Formula	Space group	Case	Theory	Remark	Substitution energy E_sub [eV]
BiSr₂RbO₅	Immm	F substituting for O (6-fold site), 1 in every 20 substituted	WC	doubtful: it includes the strain energy of another functional's geometry	-1.15
AlTa₂C MAX phase	-	Cr substituting for Al, 1 in every 8 substituted	MACE-MPA-0 (machine-learned potential)	-	1.86
MnMo₂Ti	F4̄3m	Ni substituting for Mn, 1 in every 8 substituted	mBEEF	doubtful: it includes the strain energy of another functional's geometry	-0.70
NiAs-type aluminum arsenide	P6₃/mmc	Re substituting for Al, 1 in every 36 substituted	rev-vdW-DF2	doubtful	1.99
Ir₃Ti₅	P4/mmm	Mg substituting for Ti (site 3 of 3), 1 in every 20 substituted	MACE-MPA-0 (machine-learned potential)	-	1.10
AlGa₂InAs₄	Amm2	Zn substituting for Al, 1 in every 4 substituted	r2SCAN+D3(BJ)	-	1.11
Ge₂Sb₄Se₃Te₅	Cm	As substituting for Se (next to 3 Sb), 1 in every 9 substituted	PET-OMAD-S (machine-learned potential)	doubtful: it includes the strain energy of another functional's geometry	0.44
Hf5Se9Te	P3m1	Cl substituting for Se (site 1 of 9), 1 in 27	rVV10	-	-0.60
HfAuN	R-3m	Ag substituting for Au, 1 in 8	GGA-PBEsol	-	0.56
SnAu₄Sr	F4̄3m	K substituting for Sr, 1 in every 4 substituted	AM05	doubtful: it includes the strain energy of another functional's geometry	2.00
YSc3In3N7	Cm	Sn substituting for In (site 2 of 3), 1 in 9	LDA	doubtful: it includes the strain energy of another functional's geometry	0.68
Ga2Al2P3Sb	Pm	B substituting for Ga (next to 3 P and 1 Sb), 1 in 8	GGA-PBEsol	-	1.18